Computed values

DFT-r2SCAN run on amorphous InGaZnO4 with a low mass density of 5.24 g cm⁻³, O atom (bonded to 2 In and 1 Zn at 1.95 to 2.13 Å), no defects, quench #8 (remark: such values missed their lab check; a learned potential made the glass) finished: ¹⁷O NMR quadrupolar coupling parameter C_Q = 5.00 MHz, quadrupole asymmetry parameter η = 0.62